First-principles data

Cd3Zn3S2Te4 [P3m1, no. 156] by LDA -> cell volume per atom 27.3 A^3/atom
MoNbRuCu [P2/m, no. 10] by BEEF-vdW -> cell volume per atom 15.0 A^3/atom